Be2SrP2 [I4/mmm], neutral P on the Be site, 25-atom cell, μi = μi(pure element)
functional: GGA-PBEsol
E_f: 3.24 eV

NiCo7B8 [Pm], neutral O interstitial defect, 32-atom cell, μi = μi(pure element)
functional: HSE
remark: doubtful: it includes the strain energy of another functional's geometry
E_f: 3.72 eV